First-principles data

| Crystal | Case | Theory | Remark | log10 θ_mol,eq (fractional, non-reactive) at 250 °C |
|---|---|---|---|---|
| NH2/NH-terminated amorphous Si3N4 (4.3 NH2/nm², 4.3 NH/nm²) | (ethylcyclopentadienyl)(pyrrolyl)ruthenium adsorbed on a full inhibitor layer of acetylacetone (enol) (bound by Hacac + NH2* → C5H7O2* + NH3; 3.4 per nm²), less one molecule per cell,, 1.16 nm² periodic slab, gas held at 10 Pa | transition-state theory on rev-vdW-DF2//r2SCAN+rVV10 | not checked against measurements; one patch of a glass that a learned potential made; the slab has a lower form; with estimated vibrations | -8.0 |